Computed values

With HSE06-D3(BJ)//r2SCAN+rVV10, we obtain for the reaction SiH3CH3(g) → SiH2CH3* + H* (dissociative adsorption) at the two atoms of one dimer (bare Si and bare Si) on otherwise Br-terminated Si(001)-(2×1) (2.36 nm² simulation cell) (remark: r2SCAN+rVV10 missed its lab check on barriers) a ΔE‡ (from the adsorbed state) of 0.30 eV, a transition-state energy relative to the separated reactants of -0.62 eV and an Ea,rev of 1.96 eV.

Calculations on fluorinated α-Al2O3(0001), with 15.3 bridging F per nm², after adsorbing 5.8 HF per nm² (1.37 nm² cell) with RPBE//r2SCAN+rVV10 (remark: a rebuilt layer, which a real surface needn't reach) yield a vacuum level offset between the modified and unmodified surfaces (modified minus unmodified), referenced to the bulk-like region of the slab of 0.20 eV.